First-principles data

Calculations on the lithium manganese iridium antimonide LiMnIrSb (space group No. 216) with DFT-r2SCAN yield a shear modulus of 48 GPa and an E of 129 GPa.
With DFT-r2SCAN, we obtain for In3BO6 (space group No. 62) a shear modulus of 67 GPa and an E of 177 GPa.
With DFT-r2SCAN, we obtain for the iridium tin antimonide Ir2SnSb (space group No. 59) a shear modulus of 67 GPa and an E of 179 GPa.
Calculations on PbMn4O7(SeO3) (space group P1) with r2SCAN+U+rVV10 yield a shear modulus of 27 GPa and an E of 70 GPa.
Calculations on intermetallic La2Ir5Ga2 (space group No. 166) with DFT-r2SCAN yield a shear modulus of 80 GPa and an E of 210 GPa.
With DFT-r2SCAN, we obtain for LiSrYMg3N4 (space group No. 7) a shear modulus of 83 GPa and an E of 198 GPa.
With DFT-r2SCAN, we obtain for the neodymium copper indium sulfide Nd2CuInS5 (space group No. 62) a shear modulus of 41 GPa and an E of 106 GPa.
With DFT-r2SCAN, we obtain for the sodium calcium zirconium nitride Na8Ca2Zr26N39 (space group No. 1) a shear modulus of 79 GPa and an E of 197 GPa.
Calculations on Hf2Sb (space group Pnnm) with DFT-r2SCAN yield a shear modulus of 60 GPa and an E of 154 GPa.
Calculations on the cobalt nickel gallium antimonide Co2Ni5Ga4Sb4 (space group No. 166) with DFT-r2SCAN yield a shear modulus of 67 GPa and an E of 173 GPa.
With DFT-r2SCAN, we obtain for Li2Ba2(O2)3 (space group No. 2) a shear modulus of 29 GPa and an E of 75 GPa.
With DFT-r2SCAN, we obtain for the scandium hafnium tantalum carbide ScHf3TaC5 (space group No. 166) a shear modulus of 181 GPa and an E of 433 GPa.
With DFT-r2SCAN, we obtain for Cu4MgO5 (space group I4/m) a shear modulus of 63 GPa and an E of 161 GPa.
Calculations on OsRh31Ge16 (space group Pm) with DFT-r2SCAN yield a shear modulus of 78 GPa and an E of 209 GPa.
Calculations on LaPdGe2 (space group Cmcm) with DFT-r2SCAN yield a shear modulus of 43 GPa and an E of 112 GPa.
With DFT-PBEsol, we obtain for intermetallic MgRh2Bi (space group No. 129) a shear modulus of 24 GPa and an E of 62 GPa.
With DFT-PBEsol, we obtain for TiTaIr3Pt3 (space group R-3m) a shear modulus of 172 GPa and an E of 436 GPa.
With r2SCAN+rVV10, we obtain for Al2GeTe (space group No. 122) a shear modulus of 33 GPa and an E of 82 GPa.
Calculations on the silver vanadium oxide AgVO4 (space group No. 15) with DFT-r2SCAN yield a shear modulus of 15 GPa and an E of 37 GPa.
With DFT-r2SCAN, we obtain for AcBO3 (space group No. 62) a shear modulus of 47 GPa and an E of 123 GPa.
With DFT-r2SCAN, we obtain for the lanthanum zirconium titanium nitride La2Zr4Ti2N9 (space group No. 12) a shear modulus of 113 GPa and an E of 282 GPa.
With r2SCAN+rVV10, we obtain for Th2GeC (space group No. 166) a shear modulus of 44 GPa and an E of 117 GPa.
Calculations on BaNi2B2 (space group Cmcm) with DFT-PBEsol yield a shear modulus of 39 GPa and an E of 103 GPa.
With r2SCAN+U, we obtain for nickel metavanadate (NiV2O6) (space group No. 12) a shear modulus of 27 GPa and an E of 64 GPa.
With r2SCAN+U, we obtain for the magnesium nickel iron oxide Mg6NiFeO8 (space group No. 123) a shear modulus of 119 GPa and an E of 291 GPa.
Calculations on the barium calcium oxide Ba4CaO5 (space group No. 166) with r2SCAN+rVV10 yield a shear modulus of 37 GPa and an E of 97 GPa.
With DFT-r2SCAN, we obtain for KMoO3F (space group No. 11) a shear modulus of 16 GPa and an E of 42 GPa.
Calculations on the potassium zinc nitride KZnN (space group No. 139) with r2SCAN+rVV10 yield a shear modulus of 12 GPa and an E of 32 GPa.
Calculations on Sc2SbSe (space group No. 59) with DFT-r2SCAN yield a shear modulus of 48 GPa and an E of 119 GPa.
Calculations on BaHf4N6 (space group P2/m) with DFT-r2SCAN yield a shear modulus of 78 GPa and an E of 200 GPa.
Calculations on Ge34Sb5 (space group No. 2) with r2SCAN+rVV10 yield a shear modulus of 38 GPa and an E of 95 GPa.
Calculations on the cerium thorium oxide Ce2ThO6 (space group No. 71) with DFT-r2SCAN yield a shear modulus of 82 GPa and an E of 215 GPa.